Calculated properties

compound, symmetry, system, method, magnetization M [μ_B/atom]
MnN₂Se₂, P3̄m1, -, rMS-RPBEl, 0.58
BiTl₂FeO₆, P1, "spiral order, spins rotating in 120° steps", AM05, 0.00
MnGeO₂, P4/nmm, -, r²SCAN+rVV10, 1.24
pentavanadium octasulfide, C2/m, -, TM, 0.67
TiCo2Al2, R3m, "-3% uniaxial strain along [0001], other dimensions held", MS0, 0.50
hexagonal Laves phase Mn₂Co₃Ge, -, biaxially strained by -1% in the (112̄0) plane, r²SCAN+rVV10, 2.13
MnFeCu2Te4, P-42m, -, r2SCAN, 0.00
Hf2CrMn3, R-3m, -1.2% biaxial strain in the (10-10) plane, PBEsol, 0.31